compound; space group; theory; result
C27H34N6RuSi3; R3; r²SCAN+rVV10; "mean atoms-in-molecules (AIM) basin volume for N 12.9 Å^3; mean atoms-in-molecules (AIM) basin volume for H 7.2 Å^3; mean atoms-in-molecules (AIM) basin volume for Ru 17.7 Å^3; mean atoms-in-molecules (AIM) basin volume for Si 7.1 Å^3; mean atoms-in-molecules (AIM) basin volume for C 11.4 Å^3"
ScFe3Rh4; P4/mmm; r2SCAN meta-GGA; "mean atoms-in-molecules (AIM) basin volume for Sc 9.2 Å^3; mean atoms-in-molecules (AIM) basin volume for Fe 10.9 Å^3; mean atoms-in-molecules (AIM) basin volume for Rh 17.8 Å^3"
Ag3Cl3F2; Cm; r2SCAN meta-GGA; "mean atoms-in-molecules (AIM) basin volume for Ag 18.1 Å^3; mean atoms-in-molecules (AIM) basin volume for Cl 26.6 Å^3; mean atoms-in-molecules (AIM) basin volume for F 15.5 Å^3"
C17H14NOP; P-1; r²SCAN+rVV10; "mean atoms-in-molecules (AIM) basin volume for C 11.3 Å^3; mean atoms-in-molecules (AIM) basin volume for H 6.3 Å^3; mean atoms-in-molecules (AIM) basin volume for P 17.3 Å^3; mean atoms-in-molecules (AIM) basin volume for O 17.8 Å^3; mean atoms-in-molecules (AIM) basin volume for N 13.6 Å^3"
CH5FO4PSc; P212121; r²SCAN+rVV10; "mean atoms-in-molecules (AIM) basin volume for Sc 8.3 Å^3; mean atoms-in-molecules (AIM) basin volume for H 4.5 Å^3; mean atoms-in-molecules (AIM) basin volume for C 12.6 Å^3; mean atoms-in-molecules (AIM) basin volume for P 3.4 Å^3; mean atoms-in-molecules (AIM) basin volume for O 16.6 Å^3; mean atoms-in-molecules (AIM) basin volume for F 14.4 Å^3"
Ca2VO3; P-3m1; r²SCAN+U; "mean atoms-in-molecules (AIM) basin volume for Ca 11.1 Å^3; mean atoms-in-molecules (AIM) basin volume for V 10.5 Å^3; mean atoms-in-molecules (AIM) basin volume for O 13.7 Å^3"
La2ScAu4Al3; P-4m2; r2SCAN meta-GGA; "mean atoms-in-molecules (AIM) basin volume for La 23.1 Å^3; mean atoms-in-molecules (AIM) basin volume for Sc 11.9 Å^3; mean atoms-in-molecules (AIM) basin volume for Au 32.1 Å^3; mean atoms-in-molecules (AIM) basin volume for Al 10.2 Å^3"
Y5CuGa4; P4/mmm; r2SCAN meta-GGA; "mean atoms-in-molecules (AIM) basin volume for Y 17.1 Å^3; mean atoms-in-molecules (AIM) basin volume for Cu 25.3 Å^3; mean atoms-in-molecules (AIM) basin volume for Ga 28.2 Å^3"
La2CoScO6; Fm-3m; r²SCAN+U; "mean atoms-in-molecules (AIM) basin volume for La 17.9 Å^3; mean atoms-in-molecules (AIM) basin volume for Co 6.7 Å^3; mean atoms-in-molecules (AIM) basin volume for Sc 7.4 Å^3; mean atoms-in-molecules (AIM) basin volume for O 11.5 Å^3"
TiZnGa2; P4/mmm; r2SCAN meta-GGA; "mean atoms-in-molecules (AIM) basin volume for Ti 10.9 Å^3; mean atoms-in-molecules (AIM) basin volume for Zn 14.8 Å^3; mean atoms-in-molecules (AIM) basin volume for Ga 16.8 Å^3"
Hf4RhZn; P4/mmm; r2SCAN meta-GGA; "mean atoms-in-molecules (AIM) basin volume for Hf 18.0 Å^3; mean atoms-in-molecules (AIM) basin volume for Rh 22.2 Å^3; mean atoms-in-molecules (AIM) basin volume for Zn 20.0 Å^3"
SnGe3Te4; Pmn21; r²SCAN+rVV10; "mean atoms-in-molecules (AIM) basin volume for Sn 24.3 Å^3; mean atoms-in-molecules (AIM) basin volume for Ge 21.6 Å^3; mean atoms-in-molecules (AIM) basin volume for Te 34.8 Å^3"
HfTiAl; P63/mmc; r2SCAN meta-GGA; "mean atoms-in-molecules (AIM) basin volume for Hf 18.5 Å^3; mean atoms-in-molecules (AIM) basin volume for Ti 13.8 Å^3; mean atoms-in-molecules (AIM) basin volume for Al 22.0 Å^3"
Fe3Am(BO3)4; C2; r²SCAN+U; "mean atoms-in-molecules (AIM) basin volume for Fe 7.6 Å^3; mean atoms-in-molecules (AIM) basin volume for Am 17.2 Å^3; mean atoms-in-molecules (AIM) basin volume for B 1.5 Å^3; mean atoms-in-molecules (AIM) basin volume for O 13.1 Å^3"
TiNi9As2; P4/mmm; r2SCAN meta-GGA; "mean atoms-in-molecules (AIM) basin volume for Ti 8.8 Å^3; mean atoms-in-molecules (AIM) basin volume for Ni 10.9 Å^3; mean atoms-in-molecules (AIM) basin volume for As 14.1 Å^3"
CeZnAsO; P4/nmm; r2SCAN meta-GGA; "mean atoms-in-molecules (AIM) basin volume for Ce 19.1 Å^3; mean atoms-in-molecules (AIM) basin volume for Zn 14.1 Å^3; mean atoms-in-molecules (AIM) basin volume for As 27.9 Å^3; mean atoms-in-molecules (AIM) basin volume for O 13.0 Å^3"
GdPo; P-6m2; r²SCAN+rVV10; "mean atoms-in-molecules (AIM) basin volume for Gd 23.2 Å^3; mean atoms-in-molecules (AIM) basin volume for Po 41.1 Å^3"
La2Cu2O5; Cc; r²SCAN+U; "mean atoms-in-molecules (AIM) basin volume for La 18.1 Å^3; mean atoms-in-molecules (AIM) basin volume for Cu 10.0 Å^3; mean atoms-in-molecules (AIM) basin volume for O 12.7 Å^3"
Na2Ca3PbO6; C2/m; r2SCAN meta-GGA; "mean atoms-in-molecules (AIM) basin volume for Na 7.8 Å^3; mean atoms-in-molecules (AIM) basin volume for Ca 11.5 Å^3; mean atoms-in-molecules (AIM) basin volume for Pb 14.9 Å^3; mean atoms-in-molecules (AIM) basin volume for O 15.7 Å^3"
CoFe(PO4)F; Cc; r²SCAN+U; "mean atoms-in-molecules (AIM) basin volume for Co 9.8 Å^3; mean atoms-in-molecules (AIM) basin volume for Fe 10.4 Å^3; mean atoms-in-molecules (AIM) basin volume for P 2.7 Å^3; mean atoms-in-molecules (AIM) basin volume for O 13.7 Å^3; mean atoms-in-molecules (AIM) basin volume for F 12.9 Å^3"
Li7Ge2; Cmmm; r2SCAN meta-GGA; "mean atoms-in-molecules (AIM) basin volume for Li 3.9 Å^3; mean atoms-in-molecules (AIM) basin volume for Ge 53.9 Å^3"
Li2IrCuH6; P-3m1; r2SCAN meta-GGA; "mean atoms-in-molecules (AIM) basin volume for Li 3.9 Å^3; mean atoms-in-molecules (AIM) basin volume for Ir 20.4 Å^3; mean atoms-in-molecules (AIM) basin volume for Cu 18.9 Å^3; mean atoms-in-molecules (AIM) basin volume for H 8.3 Å^3"
YZrTe4; P2/m; r²SCAN+rVV10; "mean atoms-in-molecules (AIM) basin volume for Y 16.0 Å^3; mean atoms-in-molecules (AIM) basin volume for Zr 15.2 Å^3; mean atoms-in-molecules (AIM) basin volume for Te 41.2 Å^3"
TlCoS4; P-1; r²SCAN+rVV10; "mean atoms-in-molecules (AIM) basin volume for Tl 30.1 Å^3; mean atoms-in-molecules (AIM) basin volume for Co 9.8 Å^3; mean atoms-in-molecules (AIM) basin volume for S 23.8 Å^3"